Simulation summary

- CdZn2SSe2 (Cm): LDA bulk modulus 70 GPa
- Al3Ni (Pm-3m), (111) surface plane, 13.3 Å film: r2SCAN+rVV10 (remark: doubtful: it includes the strain energy of another functional's geometry) surface energy 0.85 J/m2
- CdCl2-type nickel iodide, sheet, 1 layer: MACE-MPA-0 (machine-learned potential) (remark: not the ground state; doubtful: it includes the strain energy of another functional's geometry) formation energy -0.25 eV/atom
- B4N3As (Pmm2), Zn dopant on a B site (next to 3 N), 1 in 16: GFN1-xTB (tight binding) density of states within about 0.4 eV of the Fermi level 0.050 states/eV per atom
- Zr2Rh (I4/mcm), (101) surface, 4.2 Å film: PBEsol density of states within about 0.2 eV of the Fermi level 1.242 states/eV per atom
- MoReS4 (Pmma): optB88-vdW formation energy -0.83 eV/atom
- ScGaAlN3 (Imm2), (010) surface plane, 4.4 Å film: PBE surface energy 0.87 J/m2
- Ni2GeSi (P21), (100) surface plane, 13.8 Å film: LDA density of states within about 0.2 eV of the Fermi level 0.400 states/eV per atom